DFT results

An O atom (bonded to 2 In and 1 Ga; 2.73 Å from the defect) at interstitial H (charge -1; as H on metal; nearest metals In at 1.8 Å, Zn at 2.0 Å, In at 2.2 Å, In at 2.7 Å and Zn at 2.8 Å) in glassy InGaZnO4 was studied in r2SCAN (remark: such values missed their lab check; a learned potential made the glass; usually not the lowest form at this charge), where its ¹⁷O C_Q equals 5.32 MHz and its EFG tensor asymmetry equals 0.13.